DFT results

one H atom on free-standing graphene with a Stone-Wales defect by transition-state theory on RPBE-D3(0) on r2SCAN+rVV10 geometries (remark: not checked against measurements; bonds of the sheet break open; the atom probably desorbs more easily than it passes; rough, by a factor of ten or more; no tunnelling) → log₁₀(k/s⁻¹) for through-sheet barrier crossing from the landing site at 25 °C -39.8, log₁₀(k/s⁻¹) for through-sheet barrier crossing from the landing site at 400 °C -10.2
single Br atom on free-standing graphene with a divacancy whose 4 edge carbons are substituted by O by transition-state theory on HSE06-D3(BJ) on r2SCAN+rVV10 geometries (remark: not checked against measurements; bonds of the sheet break open; the atom probably desorbs more easily than it passes; rough, by a factor of ten or more; no tunnelling) → log₁₀(k/s⁻¹) for through-sheet barrier crossing from the landing site at 25 °C -43.2, log₁₀(k/s⁻¹) for through-sheet barrier crossing from the landing site at 400 °C -13.0
one Se atom on free-standing monolayer h-BN with a Stone-Wales defect, the relaxed defect's two sides differ, and one is called the upper by transition-state theory on r2SCAN+rVV10 (remark: not checked against measurements; bonds of the sheet break open; new bonds form within the sheet; a lower site may be missing; the atom heals the defect; the atom probably desorbs more easily than it passes; rough, by a factor of ten or more; no tunnelling) → log10 of the penetration rate constant in s⁻¹ from the landing site when arriving from above, 25 °C -44.7, log10 of the prefactor for crossing the barrier through the sheet in s⁻¹ (from where it lands from above, 25 °C) 11.9, log10 of the penetration rate constant in s⁻¹ from the landing site when arriving from above, 400 °C -13.1, log10 of the prefactor for crossing the barrier through the sheet in s⁻¹ (from where it lands from above, 400 °C) 12.0